First-principles data

formula  symmetry  case  method  remark  result
Ir2NpSi2  P4/nmm  uniaxial strain ∥ [001]: +2.25%, transverse dimensions constant  DFT (PBEsol)  not the ground state  net moment 0.7 μB/atom
Cr3WNb4N4  Amm2  +1% axial strain in the [100] direction  MACE-MPA-0 (machine-learned potential)  -  energy relative to the unstrained cell 1.056 meV/atom; uniaxial stress, positive in tension 2.935 GPa
AlCoIrMn  P4_222  -  hybrid DFT (HSE06)  doubtful: it includes the strain energy of another functional's geometry  energy of formation -0.6 eV/atom
CoNa2F6  Fm-3m  -  hybrid DFT (HSE06)  -  net moment 0.1 μB/atom
LaLuO3  R-3c  -  SCAN  -  hole mass (harmonic mean over directions) 0.946 m_e
ScHfIn  P4/nmm  -  SG4  -  volume 23 Å³/atom
TaLaO4  Cmc2_1  -  WC  -  calculated band gap 3.3 eV
Mo3V5  P4/mmm  +1.2% axial strain in the [001] direction  MS-B86bl  -  density of states within about 0.2 eV of the Fermi level 1.078 states/eV per atom